crystal	system	functional	remark	nearest-neighbour Mg–O distance, charge state -1 [angstrom]	displacement of Mg from the lattice site in charge state -1 [angstrom]	nearest-neighbour Mg–O distance, charge state -2 [angstrom]	displacement of Mg from the lattice site in charge state -2 [angstrom]
α-quartz germanium(IV) oxide	substitutional Mg on the Ge site	HSE06 hybrid DFT	this charge state isn't settled	1.86	0.38	1.90	0.15